compound, space group, case, theory, remark, result
gas-phase protolysis Ru(CH3)Cp(CO)2 + N2H4 → Ru(NH2NH)(CH3)(CO)2 + CpH, -, -, PBE0-D3(BJ)//ωB97X-D3(BJ), the same calculation in ωB97M-V missed its lab check on transition metals' reaction enthalpies, enthalpy change from reactants to products at 298 K 137.0 kJ mol⁻¹
monoclinic HfO2, P21/c, "Sn on Hf's site next to interstitial Li, net spin 0 μB at charge +1 and 1 μB at charge 0", HSE06, one charge is never the lowest (negative U), ε(+/0) − E_v 4.56 eV; E_c − ε(+/0) 1.16 eV
polar Pca2₁ ZrO2 containing La on 6.25% of cation sites together with compensating O-site vacancies on 1.56% of O sites, -, "uniform cation-plane-crossing switching path through Pbcm (oxygen crosses), (001) film, ε_biax = 0%, one quasirandom Zr30La2O63 cell", PBEsol, the same calculation in r2SCAN+rVV10 missed its lab check; real films switch at far lower fields, "intrinsic coercive field for forward switching, from the steepest slope of the energy path 14.9 MV/cm; E_c (intrinsic, max. path slope, backward) 14.5 MV/cm"
4H-CSi, "P63mc, #186", "germanium-germanium pair (GeSi–GeSi), 4H polytype, charge 0, on the Si site with 4 C at 1.89 to 1.90 Å, atom: Ge with 4 C at 1.95 to 1.97 Å, part of the defect", HSE06 ΔSCF on r2SCAN geometries, such values missed their lab check, Ge 2p XPS chemical shift vs. Ge on the Si site (q = 0) -0.04 eV
Al3Ir, "P63/mmc, #194", "freestanding nanowire (growth direction [2-1-10], diameter 1.35 nm), 40 atoms per unit cell, composition Al30Ir10, T = 300 K, transport along the wire axis", PBEsol on rescaled r2SCAN geometries, not checked against measurements, "ballistic Landauer conductance 8.58 G₀; ballistic conductance normalised to cross-sectional area 0.465 ×10¹⁵ S/m²; ballistic G/A as a fraction of the bulk value 1.73; bulk-normalized conductivity (CRTA, same τ as bulk) 1.47"
amorphous InGaZnO_x (In/Ga/Zn molar ratio 1/4/1), -, "O atom (bonded to 2 Ga and 1 Zn; 2.91 Å from the defect) at an O vacancy (charge +2; the missing O was bonded to 3 Ga; nearest metals Ga at 2.3 Å, Ga at 2.3 Å, Ga at 2.9 Å, Zn at 3.0 Å and Ga at 3.0 Å)", r2SCAN, "not checked against measurements; a learned potential made the glass; includes a lasting rearrangement of the glass; without the cell's charged background, about 0.2 eV higher per unit of positive charge; with the core hole its sign may differ", initial-state O 1s core-level shift (CLS) from the mean O binding energy in the defect-free film 0.48 eV; defect-induced initial-state shift in the O 1s binding energy of the same atom 0.27 eV
rutile GeO2, P42/mnm, "Si on Ge's site next to a vacancy of O, charge +1, spin 1/2, about C2v symmetry, nucleus: Ge with 6 O at 1.88 to 1.93 Å, 3.41 Å from the atom with the most spin", HSE06, this charge is never the stable one, ⁷³Ge quadrupolar coupling constant 17.4 MHz; EFG asymmetry (V_xx − V_yy)/V_zz 0.58; site spin magnetisation (Voronoi-cell integration) 0.020 electrons; s-projected spin magnetization within the atom's PAW sphere 0.011 electrons; local p-channel spin population (PAW-sphere projection) 0.011 electrons; d contribution to the site's PAW-sphere spin magnetisation 0.003 electrons
Ge (Fd-3m) with Cd on 1.56% of the Ge sites (6.8×10²⁰ cm⁻³), -, "periodic array of neutral dopants, at the undoped r2SCAN lattice, no spin-orbit coupling, conduction band edge taken at L", r2SCAN, "not checked against measurements; the band is ill-defined at some k-points; the mass is rough, as the band is strongly mixed", folding-corrected band slope dE/dk at the Fermi surface relative to the undoped band's 0.94
Co, P63/mmc, "in shear on (10-10) along [-12-10], other stresses relaxed", PBEsol, -, separation of the neighboring cobalt atoms pulled apart most when sheared to 14% strain 2.667 Å; separation of the neighboring cobalt atoms pulled apart most when sheared to 17.5% strain 2.736 Å
interstitial Ir in amorphous Ta2O5, -, Fermi energy at midgap, DD-PBE0 on r2SCAN geometries, not checked against measurements; a learned potential made the glass, q of the most stable charge state 3 e
monoclinic O2Zr, -, "scandium-tantalum pair (ScZr–TaZr), charge -1, spin 1/2, about C1 symmetry, nucleus: Sc with 7 O at 2.07 to 2.36 Å, part of the defect, 3.27 Å from the atom with the most spin", HSE06, -, site spin magnetisation (Voronoi-cell integration) 0.001 electrons; d contribution to the site's PAW-sphere spin magnetisation 0.001 electrons
bare (110)-oriented W, -, "band of the C-C stretch of CH bonded to two C and W (mixed with the bend of CH bonded to two C and two W; bend of CH bonded to two C and W; the highest in wavenumber of 3 such; one mode per cell) at the reacting site after the step aniline → NHPh* + H* (aniline dissociates at a bond to H), cell covering 1.1 square nanometres", r2SCAN+rVV10, the product may have lower forms, mean bond distance of the stretching bonds 1.439 Å; Cartesian force constant of the bonded pair projected onto the bond axis 25.1 eV/Å²; band composition (share of the assigned motion) 53 %
the gas-phase ligand exchange RuOF4 + BCl3 → RuOClF3 + BCl2F, -, -, transition-state theory with Eckart tunneling on ωB97M-V//ωB97X-D3(BJ), "not checked against measurements; part of the path wasn't followed, so the barrier may be higher", base-10 logarithm of the high-pressure-limit probability of reaction per collision at 100 °C -7.8; base-10 logarithm of the high-pressure-limit probability of reaction per collision at 200 °C -7.2; base-10 logarithm of the high-pressure-limit probability of reaction per collision at 300 °C -6.8; base-10 logarithm of the high-pressure-limit probability of reaction per collision at 400 °C -6.5
gaseous MnCp(CO)2(PF3), -, name: dicarbonyl(cyclopentadienyl)(trifluorophosphine)manganese, binary-encounter-Bethe (BEB) theory on Hartree-Fock orbitals with an ωB97M-V threshold, not checked against measurements; its ionization threshold is unsure, total electron ionization cross section at 50 eV 20.1 Å²; total electron ionization cross section at 70 eV 22.6 Å²; total electron ionization cross section at 100 eV 23.3 Å²; total electron ionization cross section at 200 eV 20.2 Å²; total electron ionization cross section at 500 eV 12.8 Å²; total electron ionization cross section at 1000 eV 7.99 Å²
"In-doped m-ZrO2 (P21/c), 6.25 cat% In, with 1.56% compensating O vacancies", -, "Zr30In2O63 SQS supercell, one configuration, matched to the polar phase's (111) plane at +2% biaxial strain, own lowest-energy orientation", LDA, not checked against measurements, energy referenced to the polar Pca21 film -9.7 meV per formula unit
Ga-N bond breaking by HF2⁻(aq) in GaN modeled as a Ga(OH)2(H2O)-NHGa(OH)2(H2O) cluster, -, "3 extra explicit H2O, [etchant] = 1 M, incoming ligand coordinates to the metal first", PBE0-D3(BJ)/SMD//B3LYP-D4, "this method missed its lab check; the metal has fewer neighbors than in many solids, so may react far more easily than its film; the metal may hold too few waters; ωB97M-V's barriers on metals are below measured ones; forms with a further bridge, which can be much lower, were left out", "Gibbs free energy barrier at 25 °C (largest rise from the reactants or any preceding minimum) 49.9 kJ mol⁻¹; log10 k (Eyring, per bond, k in s⁻¹, 25 °C, 1 M etchant) 4.0"